DFT results

[DFT-r2SCAN] theta-Al2O3, F replacing O, on the O site with 3 Al neighbours at a mean 1.79 Å, net spin 1 μB at charge 0 and 0 μB at charge -1, in a metastable form at charge -1 (remark: one charge is never the lowest (negative U); such values missed their lab check): emission width at 0 K (hole capture at charge -1) = 0.73 eV
[DD-r²SCAN] 3C-SiC (F-43m, cubic), C self-interstitial, net spin 0 μB at charge +2 and 1 μB at charge +1 (remark: a lower electronic state was found; such values missed their lab check): emission width at 0 K (electron capture at charge +2) = 0.48 eV, emission width at 0 K (hole capture at charge +1) = 0.45 eV
[DFT-HSE06] monoclinic HfO2 (P21/c), Sn on Hf's site next to interstitial H, net spin 0 μB at charge -1 and 1 μB at charge -2, in a metastable form at charge -2 (remark: one charge is never the lowest (negative U); the pair isn't bound at some charges; the host also self-traps holes; such values missed their lab check): emission width at 0 K (hole capture at charge -2) = 0.61 eV
[DFT-r2SCAN] wurtzite GaN (P63mc), Cd on Ga's site next to a vacancy of Ga, net spin 2 μB at charge 0 and 3 μB at charge -1, in a metastable form at charge 0 (remark: the same atoms are lower as another defect; may be a broken-symmetry spin state; the spin is unsure; such values missed their lab check): emission width at 0 K (electron capture at charge 0) = 0.31 eV
[DFT-HSE06] w-AlN, Mo replacing Al, net spin 4 μB at charge -1 and 5 μB at charge -2 (remark: such values missed their lab check): emission width at 0 K (hole capture at charge -2) = 0.46 eV
[DFT-r2SCAN] monoclinic ZrO2, C interstitial, net spin 1 μB at charge -1 and 0 μB at charge -2, in a metastable form at charge -2 (remark: one charge is never the lowest (negative U); the host also self-traps holes; such values missed their lab check): emission width at 0 K (hole capture at charge -2) = 0.55 eV
[DD-r²SCAN] diamond cubic Si (Fd-3m), Cd on Si's site, net spin 1 μB at charge -1 and 0 μB at charge -2 (remark: such values missed their lab check): emission width at 0 K (electron capture at charge -1) = 0.13 eV